With RPBE at r2SCAN's lattice, we obtain for a pair made of an interstitial H atom and a substitutional Ta impurity at the Hf site in monoclinic HfO2 (space group P21/c) (C1 geometry, q = 0) a length of the defect's H-Ta bond of 1.765 Å.

Calculations on a pair made of an interstitial H atom and a substitutional Ta impurity at the Zr site in monoclinic ZrO2 (space group P21/c) (C1 geometry, q = 0) with RPBE at r2SCAN's lattice yield a length of the defect's H-Ta bond of 1.774 Å.

With PBEsol at r2SCAN's lattice, we obtain for a pair made of an interstitial H atom and a substitutional Ta impurity at the Hf site in monoclinic ZrHfO4 (space group Pc) (polar o-phase, Hf/Zr on alternating (001) planes, q = -2, defect point group C1) a length of the defect's H-Ta bond of 1.803 Å.